When a substitutional Fe impurity at the Si site in zincblende SiGe (an ordered alloy, charge -2, spin 2, about Td symmetry, nucleus: Ge with 3 Si at 2.38 to 2.39 Å and 1 Fe at 2.43 Å, 2.43 Å from the atom with the most spin, mean of 4 alike) is calculated with HSE06, the spin-up minus spin-down electron count in the atom's Voronoi cell is 0.097 electrons, the integrated s spin density inside the atomic PAW sphere is 0.008 electrons, the PAW-sphere p spin population of the atom is 0.027 electrons and the d contribution to the site's PAW-sphere spin magnetisation is 0.006 electrons.
When a Zn atom (bonded to 4 O; to 5 O without the defect; 2.26 Å from the defect) at an O vacancy (charge 0; the missing O was bonded to 2 Ga and 1 Zn; nearest metals Ga at 1.5 Å, Ga at 1.6 Å, Zn at 2.3 Å, Zn at 3.3 Å and Ga at 3.6 Å) in amorphous gallium zinc oxide with an atomic Ga:Zn ratio of 1:1 is calculated with r2SCAN (remark: not checked against measurements; a learned potential made the glass; with the core hole its sign may differ), the Zn 1s XPS binding energy shift (initial-state approximation) referenced to the mean of all Zn sites in the defect-free film is 0.72 eV and the Zn 1s binding energy shift in the initial-state approximation, relative to the same atom without the defect is 0.71 eV.
We ran r²SCAN with half a core hole on an O atom (neighbours Zn at 1.84 Å (which has 3 O), Zn at 1.89 Å (4 O), In at 2.02 Å (5 O); 3.56 Å from the defect) at an O vacancy (charge 0; the missing O was bonded to 1 In and 3 Zn; nearest metals Zn at 1.7 Å, In at 2.4 Å, Zn at 2.4 Å, Zn at 2.7 Å and Zn at 3.0 Å) in amorphous indium zinc oxide with an atomic In:Zn ratio of 1:2 (1 eV smearing, energy calibration from the experimental ZnO peak position) (remark: not checked against measurements; a learned potential made the glass) and found that its cross section at the 1st of 2 maxima in the O K-edge NEXAFS spectrum is 0.67 Mb and its O K-edge XAS peak cross-section (peak 2 of 2) is 1.24 Mb.
When an In atom (bonded to 5 O at 2.11 to 2.33 Å) in amorphous In-Ga-Zn oxide (In:Ga:Zn = 10:1:1) (defect-free, quenched sample 6) is calculated with LAK on r²SCAN geometries (remark: such values missed their lab check, which had only other elements; a learned potential made the glass; the sign means little, as η is near 1), the ¹¹⁵In C_Q is 172 MHz.